We ran rev-vdW-DF2 on HI on Cl-precovered Mo(110) (8.9 Cl/nm²) (supercell area of 1.12 nm²) and found that its internal I-H bond length of the adsorbate is 1.63 Å.

We ran rev-vdW-DF2 on HI* on γ-TiAl(110) with Al termination and found that its internal I-H bond length of the adsorbate is 1.66 Å.